Calculations on LaPdSi in P-6m2 (-1.2% uniaxial strain along [1-100]) with vdW-DF-cx (remark: doubtful: it relaxed to a cell whose proportions differ from the given one's by over 8%) yield a D(E) averaged from about 0.2 eV below to about 0.2 eV above EF of 0.789 states/eV per atom, a mean carrier speed at the Fermi energy of 3.511 10⁵ m/s, a strain energy per atom of 0.578 meV per atom and a uniaxial tensile stress (negative in compression) of -0.594 GPa.
With MS0, we obtain for Cs2Zn2SnTe4 in C2/m, no. 12 a cell volume per atom of 36.4 Å3/atom.
Calculations on cubic GaN (+1.2% (110) biaxial strain) with r²SCAN yield a calculated band gap of 1.97 eV. In experiments on unstrained GaN (zincblende, F-43m), the band gap is 3.3 eV (0 K, direct).
Calculations on ordered Sn0.4Ge0.6S0.4Se0.6 in R3m, no. 160 with HSEsol yield a calculated direct gap Eg,dir of 0.398 eV.
With GGA-PBEsol, we obtain for MnFeCo2Ni6 in Pm, no. 6 a calculated band gap of 0.00 eV.
Calculations on alpha-Ti in P63/mmc (+0.5% uniaxial strain along [11-20]) with r²SCAN yield a c-axis lattice parameter of 4.629 angstrom, a density of 4.585 g/cm^3, an average nearest-neighbor distance ⟨dNN⟩ of 2.869 angstrom, a minimum distance from Ti to its nearest neighbors of 2.869 angstrom, a longest Ti–neighbour distance in the first coordination sphere of 2.951 angstrom and a mean lateral strain ε_lat of -0.148 %. Measurements on unstrained Ti (α (hcp), P63/mmc) find a = 2.95, c = 4.65 Å. Measurements on unstrained Ti (α, hexagonal close-packed, P63/mmc) find a density of 4.51 g/cm³ (298 K).
With GGA-PBEsol, we obtain for γ-P3N5 (P = 16 GPa) (remark: without LO-TO splitting) a highest Γ-point phonon frequency of 1199 1/cm.
Calculations on FrLuSe2 in R-3m, no. 166 with r²SCAN yield a formation energy of -1.91 eV/atom.